With r²SCAN, we obtain for zinc- and hafnium-codoped wurtzite AlN, with 8.33% and 8.33% of cation sites occupied, respectively ((0001) film at -1% biaxial strain, one quasi-random Al40Zn4Hf4N48 cell, uniform polarization reversal through the layered hexagonal structure) (remark: not checked against measurements) an energy barrier for polarization reversal of 433.4 meV per formula unit, an energy of the polarization-reversed state with respect to the starting state, for a fixed dopant arrangement of 3.5 meV per formula unit and a P<sub>s</sub> = ΔP/2 along the c axis of 130.8 μC/cm2.
Calculations on zinc- and hafnium-codoped wurtzite GaN, with 16.7% and 16.7% of cation sites occupied, respectively ((0001) film at -2% biaxial strain, one quasi-random Ga32Zn8Hf8N48 cell, uniform polarization reversal through the layered hexagonal structure) with r2SCAN+rVV10 (remark: not checked against measurements) yield an energy barrier for polarization reversal of 474.9 meV per formula unit, an energy of the polarization-reversed state with respect to the starting state, for a fixed dopant arrangement of -3.8 meV per formula unit and a P<sub>s</sub> = ΔP/2 along the c axis of 132.8 μC/cm2.
Calculations on non-centrosymmetric orthorhombic Pca21 ZrO<sub>2</sub> with Se on 6.25% of the anion positions (stress-free, Zr32O60Se4 cell, lowest unconstrained path found for polarization reversal in 32 formula units) with HSE06 on r2SCAN+rVV10 geometries (remark: not checked against measurements) yield an energy barrier for polarization reversal of 30.4 meV per formula unit.
With LDA, we obtain for beryllium- and tin-codoped wurtzite AlN, with 25% and 25% of cation sites occupied, respectively (stress-free, one quasi-random Al24Be12Sn12N48 cell, uniform polarization reversal through the layered hexagonal structure) (remark: not checked against measurements) an energy barrier for polarization reversal of 287.1 meV per formula unit, an energy of the polarization-reversed state with respect to the starting state, for a fixed dopant arrangement of 8.5 meV per formula unit and a P<sub>s</sub> = ΔP/2 along the c axis of 134.0 μC/cm2.
Calculations on Pca2₁ ZrO<sub>2</sub> with Ba on 6.25% and Ta on 12.5% of the cation sites (stress-free, one quasi-random Zr26Ta4Ba2O64 cell, lowest unconstrained path found for polarization reversal in 32 formula units) with r²SCAN (remark: not checked against measurements) yield an energy barrier for polarization reversal of 0.5 meV per formula unit.
Calculations on anion-doped polar o-ZrO<sub>2</sub> with 3.12% of the anion sites occupied by N and 1.56% of the O sites vacant as charge compensation ((111) film at +2% biaxial strain, Zr32O61N2 cell, uniform polarization reversal with oxygen crossing the cation planes, through Pbcm) with r²SCAN (remark: not checked against measurements) yield an energy barrier for polarization reversal of 169.0 meV per formula unit, an energy of the polarization-reversed state with respect to the starting state, for a fixed dopant arrangement of 16.5 meV per formula unit and a P<sub>s</sub> = ΔP/2 along the c axis of 71.6 μC/cm2.
With PBEsol, we obtain for ZrO<sub>2</sub>:Lu (Pca2₁, 6.25% cation-site substitution, 1.56% of O sites vacant for charge balance) ((001) film at 0% biaxial strain, one quasi-random Zr30Lu2O63 cell, uniform polarization reversal through the tetragonal structure) (remark: not checked against measurements) an energy barrier for polarization reversal of 31.8 meV per formula unit, an energy of the polarization-reversed state with respect to the starting state, for a fixed dopant arrangement of 8.4 meV per formula unit and a P<sub>s</sub> = ΔP/2 along the c axis of 49.6 μC/cm2.
Calculations on Pca2₁ ZrO<sub>2</sub> with Sr on 3.12% and Nb on 6.25% of the cation sites (stress-free, one quasi-random Zr29Nb2SrO64 cell, uniform polarization reversal with the polar and spacer layers swapping roles) with LDA (remark: not checked against measurements) yield an energy barrier for polarization reversal of 32.6 meV per formula unit, an energy of the polarization-reversed state with respect to the starting state, for a fixed dopant arrangement of -0.2 meV per formula unit and a P<sub>s</sub> = ΔP/2 along the c axis of 56.6 μC/cm2.